| Formula | Symmetry | Case | Theory | Remark | Result |
|---|---|---|---|---|---|
| Ti4Mo | I4/m | - | PBEsol | - | modulus of rigidity 46 GPa; tensile modulus 123 GPa |
| orthorhombic InAsSe3 | Pmn21 | - | r²SCAN+rVV10 | - | mean atomic volume 27.2 Å³ per atom |
| Ta3VNi8Ga4 | Pm-3m | - | r2SCAN | - | ΔEf -0.35 eV/atom |
| cubic perovskite BaMoO3 | Pm-3m | - | r2SCAN | - | mean atomic volume 13.3 Å³ per atom |
| MgMn4Ge3 | Amm2 | - | r2SCAN | - | mean atomic volume 17.0 Å³ per atom |
| orthorhombic calcium tin oxide (CaSn2O4) | Imma | - | HSE06 | - | calculated energy band gap 2.37 eV |
| tetragonal TiNb2Fe2Co2Zn | P-4m2 | - | r2SCAN | - | ΔEf -0.10 eV/atom |
| hexagonal copper molybdenum nitride (CuMoN2) | P63/mmc | - | r2SCAN | - | mean atomic volume 9.7 Å³ per atom |
| orthorhombic Cr3CN2 | Immm | - | r2SCAN | - | mean atomic volume 8.9 Å³ per atom |
| tetragonal Mg2SiSe4 | I-4 | (001) facet | r²SCAN+rVV10 | - | surface energy γ 0.64 J/m² |
| monoclinic gadolinium tin oxide (Gd2SnO5) | Cm | - | r²SCAN+rVV10 | the magnetic order is undecided | net magnetization 0.22 μB per atom |
| rhombohedral iron chromium vanadium oxide (Fe2CrVO6) | R3 | start: HSE06 | G0W0@HSE06 | - | QP energy gap Eg from HSE06-based G0W0 2.17 eV; G0W0/HSE06 lowest spin-allowed direct bandgap 2.23 eV; exchange splitting of the conduction band minimum from G0W0 on top of HSE06 1.83 eV; VBM exchange splitting ΔEex (G₀W₀/HSE06) 1.80 eV |
| cubic magnesium iridium oxide (Mg3IrO6) | Ia-3 | transition: Néel | r²SCAN fit to orders, Monte Carlo | - | Néel temperature from energy mapping 196 K |
| monoclinic intermetallic MnFe3Al | P21/c | (102) facet | r2SCAN | - | vacuum work function 4.63 eV |
| cubic lithium manganese nickel germanide (LiMnNiGe) | F-43m | (111) facet | r2SCAN | - | surface energy γ 1.21 J/m² |
| trigonal indium aluminum telluride (InAlTe2) | P3m1 | - | G0W0 with spin-orbit coupling | - | calculated energy band gap 1.06 eV |